First-principles data

DFT-PBEsol gives spinel Co3S4 (-0.75% uniaxial strain along [001]) a density of states N(E) averaged over approximately EF ± 0.4 eV of 0.593 states/eV per atom, a strain energy of 0.308 meV per atom and an axial stress under uniaxial loading (tensile positive) of -1.033 GPa.